Simulation summary

Calculations on Si–N bond rupture upon H3PO4 attack on the silicon nitride model compound Si(NH2)(OH)2-NHSiH3 in aqueous media (plus 3 explicit H2O, etchant conc. 1 M, proceeding associatively) with r²SCAN-D4/SMD//B3LYP-D4 (remark: this method missed its lab check; the change with temperature is unreliable; probably overstates the barrier, as another protonated group would leave first; ωB97M-V's Si-N barriers are far below those from measured etch rates) yield a log10(k_Eyring/s⁻¹) per bond at 80 °C with 1 mol/L etchant of 9.1 and a log10(k_Eyring/s⁻¹) per bond at 160 °C with 1 mol/L etchant of 9.1. Calculations on the aqueous cleavage of the Si-O bond of SiF3-OSi(OH)F2 (a cluster model of SiO2) by H3PO4 (3 further explicit waters, etchant at 1 mol/L, associative path) with LC-ωPBE-D3(BJ)/SMD//B3LYP-D4 (remark: this method missed its lab check; the change with temperature is unreliable) yield a log10(k_Eyring/s⁻¹) per bond at 80 °C with 1 mol/L etchant of 5.3 and a log10(k_Eyring/s⁻¹) per bond at 160 °C with 1 mol/L etchant of 4.8. With PBE0-D3(BJ)/SMD//B3LYP-D4, we obtain for Si-Ge bond oxidation in an aqueous medium with H2O2 as the oxidizing agent (SiGe represented by a SiH(SiH3)2-GeH3 cluster) (1 M etchant, +3 explicit H2O, multi-step oxidation) (remark: this method missed its lab check; the change with temperature is unreliable; ωB97M-V's barriers for Ge and SiGe are far above those from measured etch rates) a log10(k_Eyring/s⁻¹) per bond at 80 °C with 1 mol/L etchant of -7.0. Calculations on aqueous-phase silicon–nitrogen bond hydrolysis assisted by NH3 in silicon nitride modeled as the Si(NH2)2(OH)-NHSiH3 cluster (plus 3 explicit H2O, etchant conc. 1 M, proceeding associatively) with PBE0-D3(BJ)/SMD//B3LYP-D4 (remark: this method missed its lab check; the change with temperature is unreliable; ωB97M-V's Si-N barriers are far below those from measured etch rates) yield a log10(k_Eyring/s⁻¹) per bond at 80 °C with 1 mol/L etchant of 3.5. With PBE0-D3(BJ)/SMD//B3LYP-D4, we obtain for the aqueous reaction in which the HO2⁻ anion oxidizes the germanium–silicon bond of the SiGe model cluster Ge(SiH3)(OH)2-SiH3 (1 M etchant, +6 explicit H2O, multi-step oxidation) (remark: this method missed its lab check; the change with temperature is unreliable; ωB97M-V's barriers for Ge and SiGe are far above those from measured etch rates) a log10(k_Eyring/s⁻¹) per bond at 80 °C with 1 mol/L etchant of 8.2. Calculations on the aqueous cleavage of the Si-As bond of Si(OH)3-AsH2 (a cluster model of arsenic-doped silicon) by HF (plus 3 explicit H2O, etchant conc. 1 M, proceeding associatively) with PBE0-D3(BJ)/SMD//B3LYP-D4 (remark: this method missed its lab check; the change with temperature is unreliable) yield a log10(k_Eyring/s⁻¹) per bond at 80 °C with 1 mol/L etchant of 2.6. Calculations on the aqueous cleavage of the Si-H bond of Si(OH)F2-H by F⁻ (3 further explicit waters, etchant at 1 mol/L, associative path) with PBE0-D3(BJ)/SMD//B3LYP-D4 (remark: this method missed its lab check; the change with temperature is unreliable) yield a log10(k_Eyring/s⁻¹) per bond at 80 °C with 1 mol/L etchant of -1.2. Calculations on the aqueous oxidation of the Si-H bond of Si(OSiH3)(SiH3)(OH)-H (a cluster model of silicon with oxygen) by H2O2 (1 M etchant, +3 explicit H2O, multi-step oxidation) with LC-ωPBE-D3(BJ)/SMD//B3LYP-D4 (remark: this method missed its lab check; the change with temperature is unreliable) yield a log10(k_Eyring/s⁻¹) per bond at 80 °C with 1 mol/L etchant of -9.1. With ωB97M-V/C-PCM//B3LYP-D4, we obtain for Ge–Ge bond oxidation in GeH2(GeH3)-GeH3 (a germanium cluster model) by H2O2 in aqueous solution (concerted oxidation with 3 additional explicit waters, etchant concentration 1 mol L⁻¹) (remark: this method missed its lab check; the change with temperature is unreliable; B3LYP-D4 and ωB97M-V disagree, so the saddle may be misplaced; probably too high, as this functional overestimates saddles with a long O-O bond; ωB97M-V's barriers for Ge and SiGe are far above those from measured etch rates) a log10(k_Eyring/s⁻¹) per bond at 80 °C with 1 mol/L etchant of -15.1. Calculations on the aqueous cleavage of the Si-Si bond of SiHF2-SiH3 (a cluster model of silicon) by F⁻ (3 further explicit waters, etchant at 1 mol/L, associative path) with PBE0-D3(BJ)/SMD//B3LYP-D4 (remark: this method missed its lab check; the change with temperature is unreliable) yield a log10(k_Eyring/s⁻¹) per bond at 80 °C with 1 mol/L etchant of 2.3. With LC-ωPBE-D3(BJ)/SMD//B3LYP-D4, we obtain for Ge-Ge bond oxidation by HO2⁻ in water (Ge cluster model GeH(GeH3)(OH)-GeH3) (concerted oxidation with 3 additional explicit waters, etchant concentration 1 mol L⁻¹) (remark: this method missed its lab check; the change with temperature is unreliable; ωB97M-V's barriers for Ge and SiGe are far above those from measured etch rates) a log10(k_Eyring/s⁻¹) per bond at 80 °C with 1 mol/L etchant of -4.9. With ωB97M-V/C-PCM//B3LYP-D4, we obtain for aqueous-phase scission of the germanium–silicon bond in Ge(GeH3)(SiH3)(OH)-SiH3 (a molecular model for SiGe) by the F⁻ ion (3 extra explicit H2O, [etchant] = 1 M, direct route, no adduct) (remark: this method missed its lab check; the change with temperature is unreliable; rough, as its top isn't a saddle; ωB97M-V's barriers for Ge and SiGe are far above those from measured etch rates) a log10(k_Eyring/s⁻¹) per bond at 80 °C with 1 mol/L etchant of -9.2. With ωB97M-V/C-PCM//B3LYP-D4, we obtain for Si–C scission (cluster: Si(OH)3-CH3, model for: low-k OSG, etchant: aq. HF2⁻) (plus 3 explicit H2O, etchant conc. 1 M, proceeding associatively) (remark: this method missed its lab check; the change with temperature is unreliable; B3LYP-D4 and ωB97M-V disagree, so the saddle may be misplaced) a log10(k_Eyring/s⁻¹) per bond at 80 °C with 1 mol/L etchant of -11.9. Calculations on Ge(SiH3)(OH)2–SiH3 + H2O (aqueous Ge–Si cleavage assisted by HF, SiGe cluster model) (3 extra explicit H2O, [etchant] = 1 M, direct route, no adduct) with ωB97M-V/C-PCM//B3LYP-D4 (remark: this method missed its lab check; the change with temperature is unreliable; ωB97M-V's barriers for Ge and SiGe are far above those from measured etch rates) yield a log10(k_Eyring/s⁻¹) per bond at 80 °C with 1 mol/L etchant of -13.3. Calculations on the aqueous cleavage of the Si-O bond of Si(OH)3-OC2H5 (a cluster model of deposited SiO2) by F⁻ (plus 3 explicit H2O, etchant conc. 1 M, proceeding associatively) with DLPNO-CCSD(T)/CBS//B3LYP-D4 plus ωB97M-V/SMD solvation (remark: this method missed its lab check; the change with temperature is unreliable) yield a log10(k_Eyring/s⁻¹) per bond at 80 °C with 1 mol/L etchant of -0.6. With LC-ωPBE-D3(BJ)/SMD//B3LYP-D4, we obtain for aqueous-phase scission of the silicon–oxygen bond in SiF3-OSi(OSiH3)3 (a molecular model for SiO2) by the F⁻ ion (plus 3 explicit H2O, etchant conc. 1 M, proceeding associatively) (remark: this method missed its lab check; the change with temperature is unreliable) a log10(k_Eyring/s⁻¹) per bond at 80 °C with 1 mol/L etchant of 5.0. Calculations on the aqueous cleavage of the Si-O bond of Si(OH)2F-OSiH3 (a cluster model of SiO2) by water (helped by H3PO4) (3 further explicit waters, etchant at 1 mol/L, associative path) with DLPNO-CCSD(T)/CBS//B3LYP-D4 plus ωB97M-V/SMD solvation (remark: this method missed its lab check; the change with temperature is unreliable) yield a log10(k_Eyring/s⁻¹) per bond at 80 °C with 1 mol/L etchant of 0.7 and a log10(k_Eyring/s⁻¹) per bond at 160 °C with 1 mol/L etchant of 0.8. Calculations on P–O bond cleavage in PO(OH)2-OPO(OH)2 (a cluster model of phosphosilicate glass) by OH⁻ in aqueous solution (dissociative mechanism, 3 additional explicit waters, etchant concentration 1 mol/L) with r²SCAN-D4/SMD//B3LYP-D4 (remark: this method missed its lab check; the change with temperature is unreliable) yield a log10(k_Eyring/s⁻¹) per bond at 80 °C with 1 mol/L etchant of -3.1. With LC-ωPBE-D3(BJ)/SMD//B3LYP-D4, we obtain for the aqueous cleavage of the Si-H bond of Si-H at a corner of a ten-atom cage cut from silicon and capped with H, as on a (111) face (a cluster model of silicon) by F⁻ (plus 3 explicit H2O, etchant conc. 1 M, proceeding associatively) (remark: this method missed its lab check; the change with temperature is unreliable) a log10(k_Eyring/s⁻¹) per bond at 80 °C with 1 mol/L etchant of -10.6. With ωB97M-V/C-PCM//B3LYP-D4, we obtain for the aqueous cleavage of the Si-N bond of SiF-NH at a corner of the cage Si4(NH)6, whose other corners bear H (a cluster model of silicon nitride) by F⁻ (3 further explicit waters, etchant at 1 mol/L, associative path) (remark: this method missed its lab check; the change with temperature is unreliable; ωB97M-V's Si-N barriers are far below those from measured etch rates) a log10(k_Eyring/s⁻¹) per bond at 80 °C with 1 mol/L etchant of 1.9. With LC-ωPBE-D3(BJ)/SMD//B3LYP-D4, we obtain for the cleavage of the Si–C bond in SiF3-CH(SiH3)2 (model cluster for SiC or SiCO) by aqueous HF2⁻ (plus 3 explicit H2O, etchant conc. 1 M, proceeding associatively) (remark: this method missed its lab check; the change with temperature is unreliable) a log10(k_Eyring/s⁻¹) per bond at 80 °C with 1 mol/L etchant of -4.6. Calculations on the H3O⁺-promoted hydrolysis of the Si–N bond of the Si3N4 model cluster SiH(OH)2-NHSiH3 in water (plus 3 explicit H2O, etchant conc. 1 M, proceeding associatively) with ωB97M-V/C-PCM//B3LYP-D4 (remark: this method missed its lab check; the change with temperature is unreliable; the vibrations don't confirm a saddle; ωB97M-V's Si-N barriers are far below those from measured etch rates) yield a log10(k_Eyring/s⁻¹) per bond at 80 °C with 1 mol/L etchant of 6.7 and a log10(k_Eyring/s⁻¹) per bond at 160 °C with 1 mol/L etchant of 6.1. With r²SCAN-D4/SMD//B3LYP-D4, we obtain for the reaction in which OH⁻ cleaves the Ge–N bond of Ge(OH)3-NHGe(OH)3, a model fragment of an oxidised germanium nitride surface, in an aqueous medium (plus 3 explicit H2O, etchant conc. 1 M, proceeding associatively) (remark: this method missed its lab check; the change with temperature is unreliable) a log10(k_Eyring/s⁻¹) per bond at 80 °C with 1 mol/L etchant of 10.2. With ωB97M-V/C-PCM//B3LYP-D4, we obtain for the aqueous oxidation of the Ge-Ge bond of GeHF2-GeH3 (a cluster model of germanium) by peracetic acid (3 further explicit waters, etchant at 1 mol/L, multistep oxidation) (remark: this method missed its lab check; the change with temperature is unreliable; ωB97M-V's barriers for Ge and SiGe are far above those from measured etch rates) a log10(k_Eyring/s⁻¹) per bond at 80 °C with 1 mol/L etchant of -7.5.